DFT (r2SCAN) predicts that a S(P) center in IrPTe (space group Pca2_1, #29) (site fraction 1/8) has a substitution energy of 1.11 eV.